Computed values

We ran rev-vdW-DF2 on the band of the antisymmetric deformation of CH3 bonded to Si (2 modes per cell) at the reacting site after the step SiH3CH3(g) → SiH2CH3* + H* (at the two atoms of one dimer (bare Ge and bare Ge)) on Si(001)-(2×1) slab with the remaining surface sites passivated by hydrogen (2.4 nm² cell) (remark: the product may have lower forms) and found that its mean harmonic wavenumber weighted by IR intensity is 1397 1/cm. We ran hybrid DFT (HSE06) on a P-on-O substitution in monoclinic hafnia (P21/c, monoclinic) (charge 0, spin 1/2, on the O site with 3 Hf at a mean 2.08 Å, about C1 symmetry, nucleus: O with 4 Hf at 2.14 to 2.31 Å, 2.98 Å from the atom with the most spin) (remark: this charge is never the stable one) and found that its isotropic part of the ¹⁷O hyperfine tensor is -14.1 MHz, its ¹⁷O dipolar hyperfine coupling T (A∥ = a_iso + 2T) is -3.41 MHz, its ¹⁷O CQ is -0.97 MHz, its nuclear quadrupole coupling asymmetry η is 0.54, its local spin population from Voronoi analysis is 0.026 electrons and its s contribution to the site's PAW-sphere spin magnetisation is 0.002 electrons. We ran hybrid DFT (HSE06) on interstitial H near the interface of nitrided SiO2 on the polar faces of 4H-SiC (3.5 Å into the amorphous SiO2 from interface 1, the Si face, (0001), of 4H-SiC against nitrided SiO2, bonded to 1 O at charge +1, bonded to 1 Si at charge -1) (remark: one site in one model; its depth differs with its charge; this method missed its lab check; includes rebonding) and found that its mass-weighted structural difference between the equilibrium geometries in charge states +1 and -1 is 5.4 amu^½ Å. We ran transition-state theory on r2SCAN+rVV10 on one H2 molecule in low-density amorphous form of SiO2 (at one cell's bottleneck, in a ring of 9 Si and 9 O atoms, centred 2.32 Å from the nearest atom of the undisturbed glass, closest contact H to O 2.15 Å) (remark: not checked against measurements; the glass is a bond-switching model; may be far too high, as there is hardly a barrier; uncertain by an order of magnitude or more; a real film may be far more permeable) and found that its log₁₀ gas permeability in mol·m/(m²·s·Pa), that cell, dilute limit, 25 °C is -16.5, its log₁₀ gas permeability in mol·m/(m²·s·Pa), that cell, dilute limit, 200 °C is -15.0, its log₁₀ gas permeability in mol·m/(m²·s·Pa), that cell, dilute limit, 400 °C is -14.2 and its log₁₀ gas permeability in mol·m/(m²·s·Pa), that cell, dilute limit, 900 °C is -13.2. When a single interstitial Bi atom in a-SiO2 (charge -1, Fermi level at mid-gap, mean over cells' lowest sites) is calculated with DD-PBE0 on r2SCAN geometries (remark: not checked against measurements; a learned potential made the glass), the incorporation energy relative to an isolated Bi atom is 3.44 eV. When F bound to the Al vacancy in AlMo3 (Pm-3n, cubic) (F next to 5 Mo) is calculated with PBEsol on rescaled r2SCAN geometries (remark: not checked against measurements), the Eb of interstitial F to the vacancy (no ZPE, Eb > 0 for attraction) is 2.65 eV and the energy released when the vacancy captures an interstitial F atom (positive if exothermic, with r²SCAN zero-point correction) is 2.68 eV. We ran detailed balance with unit sticking on RPBE//rev-vdW-DF2 on Al(CH3)Cl2 on Al/Sc-terminated Al3Sc(111) (remark: the same calculation in rev-vdW-DF2 missed its lab check on binding energies) and found that its log10 of the desorption rate constant in s⁻¹ at 200 °C is 9.1, its log10 of the desorption rate constant in s⁻¹ at 300 °C is 10.3 and its log10 of the desorption rate constant in s⁻¹ at 400 °C is 11.2. We ran r2SCAN+rVV10 on AsH3 on β-Si3N4(0001) with surface coverages of 6.0 OH/nm² and 6.0 NH/nm² (coverage 0.67 per nm², intact) (remark: the surface is metastable, as it has a lower form) and found that its deformation energy of the surface is 0.02 eV, its distortion energy of the adsorbate, E_dist,ads is 0.01 eV, its interaction energy of adsorbate and substrate frozen in their adsorbed geometries is -0.33 eV, its non-local van der Waals contribution to the adsorption energy is -0.17 eV, its ZPE change on adsorption is 0.03 eV and its highest harmonic ν̃ of the adsorbate is 2215 1/cm. When the gas-phase dissociative electron attachment e⁻ + TeH(SiMe3) → Te(SiMe3)⁻ + H is calculated with PBE0-D3(BJ)//ωB97X-D3(BJ) (remark: not checked against measurements), the Eth (thermochemical, 0 K) is 0.56 eV. We ran ωB97M-V//ωB97X-D3(BJ) on the gas-phase reaction Si(CH3)3(OCH3) + cyclo[OSiH2OSiH2] → Si(CH3)3(OSiH2OSiH2OCH3) (second reactant: a molecular model of a siloxane ring of two Si; surface modeled: silica) (remark: not checked against measurements) and found that its activation enthalpy ΔH‡ at 298 K for the singlet pathway from isolated reactants is 22.4 kJ/mol. When an O atom (bonded to 2 Ga and 1 Zn; 3.10 Å from the defect) at an O vacancy holding one H (charge -1; as H on metal; the missing O was bonded to 1 Ga and 2 Zn; nearest metals Zn at 1.8 Å, Zn at 2.1 Å, Zn at 2.7 Å, Zn at 2.7 Å and Ga at 2.9 Å) in amorphous gallium zinc oxide with an atomic Ga:Zn ratio of 1:5 is calculated with DFT (r2SCAN) (remark: such values missed their lab check; a learned potential made the glass; metals trap two of the electrons, and in HSE06 such forms are almost never as stable as charge +1), the ¹⁷O NMR quadrupolar coupling parameter C_Q is 4.54 MHz and the asymmetry parameter of the nuclear quadrupole interaction is 0.34. When an F atom (in F5W; bonded to W) of the adsorbed product of the step WF6 → WF5* + F* on bare (0001)-oriented ruthenium surface (coverage 0.99 per nm²) is calculated with r2SCAN ΔSCF on r2SCAN+rVV10 geometries (remark: not checked against measurements; the product may have lower forms), the BE(F 1s) + Φ(adsorbate-free surface) − BE(F 1s, F bonded to W in WF6 gas) is -4.04 eV, the F 1s BE shift, initial-state part (adsorbate-free surface WF added, reference: F bonded to W in gas-phase WF6) is -1.40 eV and the final-state contribution to the F 1s core-level shift relative to F bonded to W in gas-phase WF6, with the work function of the adsorbate-free surface added is -2.64 eV. When CoScB4 (Pbam, orthorhombic) (r2SCAN structure, axes c < a < b) is calculated with LAK + Boltzmann transport with a constant relaxation time (remark: the same calculation in r2SCAN missed its lab check on Hall coefficients for a constant mean free path; the mean Hall coefficient's sign depends on the scattering that is assumed), the low-field ordinary Hall constant at 295 K for a field applied along the a direction (positive if hole-like) is 2.27 ×10⁻¹⁰ m³/C, the normal Hall coefficient at 295 K (low field along b, negative for n-type conduction) is 6.25 ×10⁻¹⁰ m³/C, the normal Hall coefficient at 295 K in a weak magnetic field parallel to c (negative for n-type conduction) is -4.17 ×10⁻¹⁰ m³/C and the ordinary Hall coefficient R0 in the weak-field limit at 295 K, averaged over directions (negative for electron-like carriers) is 1.45 ×10⁻¹⁰ m³/C. When the gas-phase dissociative ionization e⁻ + Zn(GeH3)Cl → Zn(GeH3)⁺ + Cl + 2 e⁻ is calculated with B2GP-PLYP-D3(BJ)//ωB97X-D3(BJ) (remark: not checked against measurements), the Eth (thermochemical, 0 K) is 11.27 eV. We ran r2SCAN ΔSCF on r2SCAN+rVV10 geometries on a B atom (in B2H5; bonded to 3 H and B, and to 2 Ni and Al of the surface) of reacted B2H6 (split into B2H5 (on Al and Ni) and H (on Ni)) on NiAl(110) (clean surface) (coverage 1.08 per nm²) (remark: not checked against measurements; other products may be lower) and found that its work-function-corrected B 1s BE shift (adsorbate-free surface Φ added) relative to B bonded to 4 H and B in gas-phase B2H6 is -2.85 eV, its initial-state contribution to the B 1s core-level shift relative to B bonded to 4 H and B in gas-phase B2H6 (work function of the adsorbate-free surface added) is 0.85 eV and its final-state relaxation component of the B 1s chemical shift referenced to B bonded to 4 H and B in the free B2H6 molecule after adding the work function of the surface without the adsorbate is -3.70 eV. When an extra Al atom in amorphous MgAl2O4 (charge 0, mean over cells' lowest sites) is calculated with DFT (r2SCAN) (remark: this method missed its lab check; a learned potential made the glass; an electronic state is unsure), the distance between Al and the closest atom is 1.81 Å. We ran r2SCAN+rVV10 on one In atom on free-standing monolayer 1H-MoS2 with O in place of one S of the upper face (where it lands from above) (remark: the spin state depends on the k-mesh) and found that its In magnetic moment (Hirshfeld) is 0.00 μ_B and its net spin magnetization is 1 μ_B. When one iron atom on a free-standing graphene sheet with a double-vacancy defect (where it lands) is calculated with r2SCAN+rVV10 (remark: this method missed its lab check), the distance of the atom from the monolayer mid-plane is 0.46 Å. When the Ga + Hf system (two neutral atoms in free space) (lowest electronic state found, spin-unrestricted) is calculated with scalar-relativistic r2SCAN (remark: spin-contaminated, so the true ground state's may differ), the number of unpaired electrons (nα − nβ) at r = 2 Å is 1 and the number of unpaired electrons (nα − nβ) at r = 2.2 Å is 1. When a Te-on-O substitution in monoclinic zirconium dioxide (on the O site with 3 Zr neighbours at a mean 2.09 Å, net spin 0 μB at charge +2 and 1 μB at charge +1, in a metastable form at charge +1) is calculated with HISS (remark: it has rearranged away from the named sites; one charge is never the lowest (negative U); such values missed their lab check), the vertical emission energy for radiative electron capture at charge state +2 is 0.52 eV and the E_opt (vertical), electron photoionization to the conduction band from charge +1 is 3.91 eV. We ran r2SCAN+rVV10 on a freestanding (11-20)-oriented α-Ga2O3 (corundum structure, R-3c) film 4 cation layers thick (indexed on a 5.0 × 5.0 × 13.4 Å cell, bare) (remark: not checked against measurements; it may have no barrier to the lower form; only metastable) and found that its mean M–(μ_2-O) bond distance on the face with the lower vacuum energy level is 1.81 Å, its mean Bader (AIM) charge per O atom bonded to 2 cations at the face whose vacuum level lies lower is -1.23 e, its mean M–(μ_3-O) bond distance on the face with the lower vacuum energy level is 1.96 Å, its mean Bader (AIM) charge per O atom bonded to 3 cations at the face whose vacuum level lies lower is -1.26 e, its mean M–(μ_4-O) bond distance on the face with the lower vacuum energy level is 2.04 Å and its mean Bader (AIM) charge per O atom bonded to 4 cations at the face whose vacuum level lies lower is -1.30 e. We ran r2SCAN+rVV10 on a Cl atom (bonded to Ga of the surface; accepting 2 H bonds from O) of reacted SiCl4 (split into Cl3Si (on O) and Cl (on Ga)) on a-InGaZnO4 with OH coverage of 6.9 nm⁻² (coverage 0.86 per nm²) (remark: one small patch, and a learned potential made the glass; the surface is metastable, as it has a lower form; other products may be lower) and found that its adsorbate–substrate bond distance d(Cl–Ga) is 2.32 Å, its shortest H-bond length H···A (accepted from O) is 2.23 Å and its vertical distance above the highest heavy atom of the adsorbate-free surface is -0.7 Å. We ran DFT (r2SCAN) on a Zn atom (neighbours O at 1.95, 1.99, 2.00 and 2.05 Å; H at 1.69 Å; nearest metal Zn at 2.96 Å; 1.69 Å from the defect) at interstitial H (charge 0; as H on metal; nearest metals Zn at 1.7 Å, In at 2.0 Å, Zn at 3.1 Å, In at 3.2 Å and Ga at 3.3 Å) in amorphous In-Ga-Zn oxide (In:Ga:Zn = 2:1:2) (remark: a learned potential made the glass; the structure isn't a minimum in HSE06; this form is never the stable one in HSE06) and found that its atomic s spin population ρs in the PAW sphere is -0.012 electrons, its p contribution to the atom's net spin in its projector augmented-wave (PAW) sphere is -0.012 electrons and its d-orbital spin population in the atom's PAW sphere is 0.109 electrons. We ran r2SCAN-D4//ωB97X-D3(BJ) on the gas-phase dissociative electron attachment e⁻ + Ta(NtBu)F2 → TaF2⁻ + NtBu (remark: not checked against measurements; a ground state's spin is unsure) and found that its Eth (thermochemical, 0 K) is 4.80 eV.